Computed values

rev-vdW-DF2 predicts that stepped Rh(211) with one Rh atom at a depth of 4.5 Å replaced by P (remark: this method missed its lab check on pure metals) has a formation energy of substitutional P at the Rh site relative to PH₃(g) − 3/2 H₂(g) and Rh(s) of -0.37 eV.
LC-ωPBE-D3(BJ)/SMD//B3LYP-D4 gives the aqueous oxidation of the Si-Si bond of Si(OH)-Si under the dimer of a nine-atom cage cut from Si(100) and capped with H (a cluster model of silicon) by peracetic acid (3 extra explicit H2O, [etchant] = 1 M, multistep oxidation pathway) (remark: this method missed its lab check; the change with temperature is unreliable) a log10 of the Eyring rate constant per bond (s⁻¹) at 80 °C and 1 M etchant of -2.9.